When CoPd2Al3 [P-3m1] is calculated with PET-OMAD-S (machine-learned potential), the Voigt–Reuss–Hill shear modulus is 41.67 GPa, the modulus of elasticity (Hill average) is 115.2 GPa, the maximum zone-centre vibrational frequency of the computational cell is 319.1 cm⁻¹, the mixing energy relative to PdAl and CoAl in the Pm-3m structure is 65.09 meV per atom, the ν_VRH is 0.383 and the longitudinal wave velocity of the polycrystalline aggregate is 5.441 km/s. When monoclinic CaAsN [P2_1/m, #11] is calculated with HSE06, the Voigt–Reuss–Hill shear modulus is 37.30 GPa, the modulus of elasticity (Hill average) is 94.26 GPa, the ν_VRH is 0.264, the longitudinal wave velocity of the polycrystalline aggregate is 5.460 km/s, the polycrystalline shear wave velocity is 3.093 km/s and the elastic Debye temperature θD is 388.5 K.